## Na2ZnSiTe4 in I-4
HSEsol results
average volume per atom: 32.0 Å^3/atom

## cubic KOs2O6 in Fm-3m
DFT (PBE) results
mass per unit volume: 7.57 g/cm3
decomposition energy (negative if stable): 91 meV per atom
atomization energy per atom: 5.18 eV/atom
DOS at EF: 0.47 per eV per atom

## trigonal Th2AsON in P3m1
r2SCANh results
net magnetization: 0.00 μB/atom

## hexagonal RbBaGdH6 in P-62m
DFT (r2SCAN) results
mass per unit volume: 4.58 g/cm3
decomposition energy (negative if stable): 27 meV per atom
atomization energy per atom: 2.85 eV/atom